OH-terminated α-cristobalite SiO2(101) with 4.9 single Si-OH groups per nm², band of the Si-O stretch of OH bonded to Hf and Si (mixed with the motion of the slab's own bonds; one mode per cell) at the reacting site before the step Hf-O-H* + ZrCl4 → Hf-O-ZrCl3* + HCl (earlier: HfCl4 binds at O-H and loses Cl as HCl, then H2O replaces the grafted group's Cl with OH, releasing HCl (three times)), 1.6 nm² cell by PBEsol → mean bond length ⟨r⟩ of the stretching bonds 1.679 angstrom